DFT results

Within DFT-LDA, polar orthorhombic ZrO2 (space group Pca2_1) with 3.12% of the cations replaced by Ge and 3.12% by Sn (zero pressure, single Zr30GeSnO64 SQS realization, uniform (no nucleation or domain walls) switching via Pbcm with through-plane O displacement past the cations) (remark: not checked against measurements) is found to have a ferroelectric switching energy barrier of 131.6 meV per formula unit, an end-point energy difference of the switching path (final minus initial) at fixed dopant arrangement of 1.0 meV per formula unit and a spontaneous polarization Ps (half the switched charge along c) of 71.3 μC cm⁻².
Within optB88-vdW//rev-vdW-DF2, CH2OH on Cl/Rh(211) at an Cl precoverage of 5.6 atoms/nm² (A = 1.07 nm²) (remark: the same calculation in rev-vdW-DF2 missed its lab check on clean surfaces) is found to have an E_form (ref. CH4(g), H2O(g), H2(g)) of 0.95 eV and an E_ads − E_ads(clean surface), positive if weaker of 0.41 eV.
the gas-phase ligand exchange Ni(acac)2 + Si2H6 → NiH(acac) + CH3C(O)CHC(CH3)OSiH2SiH3 (acac: acetylacetonate) was studied in ωB97X-D3(BJ) (remark: a ground state's spin is unsure), where its length of the reacting Ni–O bond in the first reactant equals 1.93 Å, its Mayer bond index for the Ni-O bond that reacts in the first reactant equals 1.03 and its Hirshfeld charge q_Ni in reactant 1 equals 0.42 e.
Within r2SCAN ΔSCF on r2SCAN+rVV10 geometries, a Cl atom (bonded to Cl) of intact adsorbed Cl2 on clean In0.5Ga0.5As(110) surface (at a coverage of 0.69/nm²) (remark: its lab check passed, but had no case like this; the alloy is an ordered stand-in; at best metastable, as a reacted form is lower; less sure, as electrons probably drifted into a level that the hole pulls down) is found to have a BE(Cl 2p3/2) relative to E_vac of the surface prior to adsorption (single-line experimental calibration) of 201.31 eV.
An O atom (bonded to 3 Zn; to 4 Zn without the defect; 3.45 Å from the defect) at an O vacancy holding two H (charge +2; as one H on metal and a hydroxyl; the missing O was bonded to 4 Zn; nearest metals Zn at 1.7 Å, Zn at 2.0 Å, Zn at 2.2 Å, Zn at 2.6 Å and In at 3.1 Å) in indium zinc oxide (amorphous, 1 In per 5 Zn) was studied in LAK on r2SCAN geometries (remark: such values missed their lab check; a learned potential made the glass; includes a lasting rearrangement of the glass), where its ¹⁷O QCC (C_Q) equals 3.03 MHz.
SiH2I2 adsorbed on Si-terminated PtSi(011) (b < a < c) precovered with 5.1 F nm⁻² (A = 1.58 nm²) was studied in RPBE//rev-vdW-DF2 (remark: the same calculation in rev-vdW-DF2 missed its lab check on clean surfaces; it may split as it lands), where its energy of adsorption (negative = exothermic) equals 0.44 eV.
the reactant complex of the gas-phase ligand exchange WH2Br3 + AlH3 → WH3Br2 + AlH2Br (doublet) was studied in PBE0-D3(BJ)//ωB97X-D3(BJ) (remark: not checked against measurements; strong spin-orbit coupling is left out), where its enthalpy minus the summed enthalpies of the isolated reactants, all at 298 K equals -126.7 kJ mol⁻¹.
An O atom (bonded to 1 In and 3 Zn; 2.59 Å from the defect) at an O vacancy holding one H (charge -1; as H on metal; the missing O was bonded to 1 In, 1 Ga and 2 Zn; nearest metals Ga at 1.5 Å, Zn at 1.9 Å, In at 2.0 Å, Zn at 2.7 Å and Zn at 2.8 Å) in amorphous indium gallium zinc oxide with an atomic ratio of In:Ga:Zn = 5:1:6 was studied in r2SCAN meta-GGA (remark: such values missed their lab check; a learned potential made the glass; it may ionize in a larger cell; metals trap two of the electrons, and in HSE06 such forms are almost never as stable as charge +1), where its ¹⁷O QCC (C_Q) equals 3.42 MHz and its asymmetry ηQ of the quadrupole coupling tensor equals 0.84.